Calculated properties

Formula; Symmetry; System; Method; Remark; Ionization potential [eV]
SrCaZnP2 (010) surface; Cmc2_1, #36; 8.0 Å thin film; GGA-PBEsol; -; 2.5
CaHgI2 (11-20) surface; R-3m, #166; 19.7 Å thin film; HSEsol; -; 6.1
copper germanium selenide (100) surface; Cmc2_1, #36; 5.8 Å thin film; HSE; -; 5.8
ordered Sn0.5Ge0.5 (10-11) surface; P6_3/mmc, #194; 10.9 Å slab, dangling bonds saturated with H; GGA-PBEsol; -; 4.5
silver metaborate (110) surface; I-42d, #122; 8.2 Å thin film; TASK; -; 5.5
RbLiWO4 (100) surface; I-4, #82; 11.5 Å thin film; SG4; -; 6.4
GaBNP (11-20) surface; P3m1, #156; 7.9 Å thin film; r2SCAN+D4; -; 5.4
In5N2P3 (010) surface; Cm, #8; 5.8 Å thin film; HISS; -; 6.0
ordered InP0.4As0.6 (100) surface; C2, #5; 19.0 Å thin film; GGA-PBEsol; -; 4.8
calcium zirconate (0001) surface; R-3, #148; 10.1 Å thin film; GGA-PBEsol; -; 4.3
SrCaZnAs2 (010) surface; Cmc2_1, #36; 8.2 Å thin film; HSE; -; 2.8
RhGaSe3; -; 2D sheet; EV93; -; 5.2
2H-MoSSe; P63mc; sheet, 1 layer; rev-vdW-DF2; doubtful; 6.2
lead dioxide; -; slab cut parallel to the (010) plane, ≈15-Å-thick layer; GGA-PBEsol; -; 7.3
Sr2BiI; -; slab cut parallel to the (11-20) plane, thickness ≈ 10 Å, indices referred to the ordered cell; TM; -; 3.7
GaB2P3 (100) surface; Imm2, #44; 10.1 Å thin film; HISS; -; 6.2
CuInO3; R3m; (11-20) surface, 8.5 Å film; HSE; doubtful: the cells may differ in a second way, such as a distortion that only some of them made, so their differences needn't come from the stated change; 6.9
AgGaP2Se6; P-31c, #163; 2D sheet, 1 layer thick; rev-vdW-DF2; -; 5.6
ordered Mg0.25Zn0.75Se0.25Te0.75 (010) surface; Cm, #8; 8.5 Å thin film; GGA-PBEsol; -; 5.5
ZnGaAsS (11-20) surface; R3m, #160; 5.9 Å thin film; GGA-PBEsol; -; 5.5
ordered Hg0.5Zn0.5S0.75Te0.25 (11-20) surface; P3m1, #156; 4.0 Å thin film; DFT-LDA; -; 5.8
Mn2Ag2AlS6 (110) surface; C2/m, #12; 9.7 Å thin film; HSEsol; -; 6.1
B3PAsSb (010) surface; Cm, #8; 8.5 Å thin film; HSE; -; 5.8
Ca2WO5 (001) surface; C2, #5; 5.4 Å thin film; HSEsol; -; 6.2